Ga2Li2GeS6 (Fdd2) was studied in r²SCAN, where its cell volume per atom equals 22 A^3/atom. Ru3ZrY2 (Cmmm) was studied in r²SCAN, where its cell volume per atom equals 19 A^3/atom. Within r²SCAN, Cu3Pt4Mg (Pmma) is found to have a mean imaginary dielectric constant ε₂ due to interband transitions at wavelengths of 800 to 2500 nm of 41. BiInY2 (Cmcm) was studied in r²SCAN+rVV10, where its modulus of the bismuth nuclear quadrupole coupling e²Qq/h equals 100 MHz and its highest ν_NQR(Bi) equals 16.6 MHz. Pt9Sc5Si7 (P-6) was studied in r²SCAN, where its scandium 3d occupation number per atom equals 1.9, its barycentre of the filled part of the Sc 3d band referenced to the Fermi energy equals -2.51 eV, its platinum 5d occupation number per atom equals 9.0, its barycentre of the filled part of the Pt 5d band referenced to the Fermi energy equals -4.42 eV, its silicon 3p occupation number per atom equals 3.0 and its barycentre of the filled part of the Si 3p band referenced to the Fermi energy equals -4.29 eV. HfZrCuSi4 (Cmcm) was studied in r²SCAN, where its hafnium 5d occupation number per atom equals 3.4, its barycentre of the filled part of the Hf 5d band referenced to the Fermi energy equals -3.15 eV, its zirconium 4d occupation number per atom equals 3.4, its barycentre of the filled part of the Zr 4d band referenced to the Fermi energy equals -2.38 eV, its copper 3d occupation number per atom equals 9.7 and its barycentre of the filled part of the Cu 3d band referenced to the Fermi energy equals -3.68 eV. Within r²SCAN+rVV10, BaAg2(CO3)2 (P-3) is found to have a conduction-band effective mass of 0.67 m_0. Pb2BaCs3Cl9 (P-3m1) was studied in r²SCAN+rVV10, where its distance between the nearest lead and chlorine atoms equals 2.80 Å, its distance between the nearest barium and chlorine atoms equals 2.98 Å and its distance between the nearest cesium and chlorine atoms equals 3.64 Å.